DFT results

indium gallium aluminum phosphide InGa3AlP5 in R3m, No. 160, neutral vacant P site (Va_{P}) (site 3 of 5), supercell size: 40 atoms | DFT-r2SCAN | largest atomic spin magnetic moment 0.064 μ_B
hexagonal GeO2, neutral vacant Ge site (Va_{Ge}), supercell size: 27 atoms | HSE06@PBE | calculated HOMO-LUMO gap 2.076 eV | net spin magnetic moment per cell 4 μ_B | largest atomic spin magnetic moment 0.613 μ_B